DFT results

step Co(CH3CH(CH3)NCHCNCH(CH3)CH3)* → Co* + CH3CH(CH3)NCHCNCH(CH3)CH3* on the (110) face of CoSi2, Co/Si-terminated
functional: rev-vdW-DF2
remark: an earlier saddle may be higher
Co-N distance in the transition state (breaking bond): 2.53 Å
magnitude of the transition state's imaginary frequency (rigid slab): 48 cm-1
net Bader charge on the adsorbate in the transition state: -1.45 e
zero-point correction to the forward barrier: 0.00 eV

initially bare α-MoO3(010), after adsorbing 3.1 HBr per nm², removal of one surface atom as H2O(g), 1.29 nm² cell
functional: rev-vdW-DF2//r2SCAN+rVV10
remark: not checked against measurements; a rebuilt layer, which a real surface needn't reach; an upper bound; the slab may be too thin
removal energy (at the easiest site found, with any ligands taken from the surface): 1.32 eV

reaction of W(CO)6 gas with 6 NH3 gas to form solid tungsten, 6 HCN(g) and 6 H2O(g)
functional: rev-vdW-DF2
remark: this method missed its lab check, putting depositions too far uphill
electronic reaction energy: 7.72 eV
reaction free energy with each gas at 1 bar (200 °C): 3.67 eV
reaction free energy with each gas at 1 bar (300 °C): 2.93 eV
reaction free energy with each gas at 1 bar (400 °C): 2.20 eV

reaction HI* → H* + I* on Ru(0001) precovered with 1.9 (Cp) per nm², in-plane cell area 1.59 nm²
functional: harmonic transition-state theory on optB88-vdW//rev-vdW-DF2
remark: the same calculation in rev-vdW-DF2 missed its lab check on clean surfaces' barriers; any barrier to entering the layer is left out
log10 of the reaction probability per collision from the gas (300 °C, if the layer doesn't block it): 0.0

initially bare Si(100), with buckled dimers (p(2×2)), then modified (added Br: 1.7 per nm²), recoil ejection of SiBr from the surface, kick along the outward normal to the group SiBr as a whole, which has 3 Si-Si bonds to the surface and whose Si lies 2.08 Å below the highest atom, 1.18 nm² cell at 0 K, one trajectory after a recoil of 16.93 eV
functional: r2SCAN molecular dynamics
magnetic moment within the SiBr's atomic spheres (at 9.5 fs): 0.00 μB
magnetic moment within the SiBr's atomic spheres (at 19.47 fs): 0.00 μB
magnetic moment within the SiBr's atomic spheres (at 29.74 fs): 0.28 μB
magnetic moment within the SiBr's atomic spheres (at 40.39 fs): 0.24 μB
magnetic moment within the SiBr's atomic spheres (at 53.41 fs): 0.19 μB
magnetic moment within the SiBr's atomic spheres (at 65.24 fs): 0.21 μB

Y interstitial in a-Ta4N, inserted into the largest voids, then relaxed, average over sites
functional: r²SCAN
remark: not checked against measurements; a learned potential made the glass
solution energy (against bulk Y): 1.31 eV

hafnium zirconium oxide HfZrO4 (space group Pc), Ti dopant on a Hf site paired with an Y dopant on a Hf site (Ti_Hf–Y_Hf), polar orthorhombic phase, alternating Hf/Zr (001) layers, charge state 0, S = 1/2, approximately C1 symmetry
functional: HSE06
remark: a lower, rearranged state exists
net spin on all the Hf atoms: -0.01 electrons
net spin on all the O atoms: 1.06 electrons
net spin on all the Ti atoms: -0.04 electrons
net spin on all the Y atoms: 0.00 electrons
net spin on all the Zr atoms: -0.01 electrons

alpha-quartz O2Si, Mg dopant on a Si site paired with a Mg dopant on a Si site (Mg_Si–Mg_Si), charge -1, spin 1/2, about C1 symmetry, nucleus: Si with 4 O at 1.60 to 1.61 Å, 6.6 Å from the atom with the most spin
functional: PBEsol on HSE06 geometries
remark: the isotropic part lacks core polarization
isotropic ²⁹Si hyperfine coupling a: -1.27 MHz
axial ²⁹Si hyperfine coupling b (A∥ = a + 2b): -0.14 MHz